Computed values

At the DFT (PBEsol) level, Ba2Co3IrCu2 [Pm] shows a mixing enthalpy with respect to R3m BaIr2Cu and R3m BaCo2Cu of -23.99 meV/atom, a polycrystalline Poisson's ratio ν (Hill average) of 0.316, a polycrystalline longitudinal sound velocity of 3.912 km/s, a polycrystalline shear wave velocity of 2.030 km/s and a Debye temperature derived from elastic moduli of 249.4 K.
According to r2SCAN+rVV10, BaCoIrCu [Cm] (remark: doubtful: it includes the strain energy of another functional's geometry) has a mixing enthalpy with respect to R3m BaIr2Cu and R3m BaCo2Cu of -64.35 meV/atom.